DD-PBE0 predicts that H interstitial defect in a low-density amorphous InGaZnO₄ network (4.75 g cm⁻³) (168-atom model no. 1, EF = E_CBM, chemical potential from ½H₂) (remark: a learned potential made the glass; not checked against measurements; includes a lasting rearrangement of the glass) has a formation energy at the most stable site (charge -1, as a hydroxyl beside two trapped electrons) of -0.84 eV.
r²SCAN on r²SCAN+rVV10 geometries gives a surface O atom (bonded to 3 Zr, and to Si of the adsorbate; 0.2 Å below the adsorbate-free surface's top heavy atom) beside reacted Si2Cl6 (split into Cl4Si2 (on O and Zr) and 2 × Cl (on Zr)) on bare m-ZrO₂(-111) surface (adsorption density 0.75 nm⁻²) (remark: other products may be lower) a Bader charge of O (ground state) of -1.55 e and a Bader charge of O (with the core hole, counting its charge) of -0.93 e.